First-principles data

Formula; Case; Method; Zero-point energy correction to the barrier relative to the adsorbed reactant [eV]; Vibrational zero-point correction to the saddle-point energy relative to the infinitely separated reactants [eV]; ZPE correction to the reactant adsorption energy [eV]; ΔZPE_rxn (separated reactants → product) [eV]
α-cristobalite SiO₂(101) surface with 4.9 single silanols/nm²; etch step (*O)3Si(SH) + H2O(g) → (*O)2Si(OH)(SH) + *OH (H2O breaking the Si-O back bond), 1.63 nm² surface cell; r²SCAN+rVV10; -0.05; 0.04; 0.09; 0.10